DFT results

With r2SCAN+rVV10, we obtain for BaGdCuTe₂Se [Cmcm] a volume of 29.0 Å³ per atom. With r2SCAN, we obtain for Zr5ZnSb3 [P63/mcm] a volume of 21.0 Å³ per atom. With r2SCAN, we obtain for BaZn₂Al₅ [Immm] a volume of 20.0 Å³ per atom. With r2SCAN+rVV10, we obtain for MgCdSe₂ [Pc] a volume of 26.0 Å³ per atom. With r2SCAN+rVV10, we obtain for NaLi4I5 [I4/mmm] a volume of 27.9 Å³ per atom. With r2SCAN, we obtain for SrSi₆ [Cmcm] a volume of 19.3 Å³ per atom. Calculations on RhIr₂B₂ [P2₁/m] with r2SCAN yield a volume of 11.4 Å³ per atom. With r2SCAN+rVV10, we obtain for RbRaVS4 [P21/m] a volume of 29.2 Å³ per atom.